Compound; Symmetry; Case; Method; Remark; Result
GaAlO₃; R3̄; temperature: 300, bands: hse06, carriers: electrons, doping: 19; perturbation theory (r2SCAN); -; high-frequency dielectric constant used as input to AMSET 3.5
calcium monocarbide (CaC); C2/c; -; isotropic Eliashberg theory in r2SCAN; -; isotropic Migdal–Eliashberg critical temperature 0.0 K
GaGeCN; R3m; -; r2SCAN; -; formation enthalpy -0.11 eV per atom
Mg₁₅Ni₁₄O₃₂; R32; temperature: 900; Boltzmann equation in r2SCAN+U; -; "average phonon linewidth-to-frequency ratio at 900 K from the Boltzmann transport equation with r2SCAN+U 5.14 %; wave-like tunneling fraction of the lattice thermal conductivity at 900 K from the Boltzmann transport equation with r2SCAN+U 36.72 %"
Cs2Ni2Mo3O12; P213; temperature: 300; r2SCAN+U; without scattering by spins; "largest eigenvalue of κ_lat (r2SCAN+U, phonon BTE, T = 300 K) 0.91 W/m-K; orientation-averaged κ_ph at 300 K with all elements monoisotopic (Boltzmann transport, r2SCAN with a Hubbard U correction) 0.91 W/m-K; lattice thermal conductivity along the a axis at 300 K from the Boltzmann transport equation with r2SCAN+U 0.91 W/m-K; κ_lat,b (300 K, BTE, r²SCAN+U) 0.91 W/m-K; lattice thermal conductivity along the c axis at 300 K (BTE, r2SCAN+U) 0.91 W/m-K"
beta-PrIr₂Si₂; -; -; r2SCAN; 4f moments left out; magnetization M 0.00 μB per atom
V₂CP MAX phase; P6₃/mmc; spin-orbit: if heavy; r2SCAN with the coupling to phonons; -; Sommerfeld coefficient γ (r2SCAN, SOC-corrected where applicable) 5.10 mJ/(mol K²)
Rb₃Cu₅Se₅; C222₁; -; PBEsol; -; B_0 30 GPa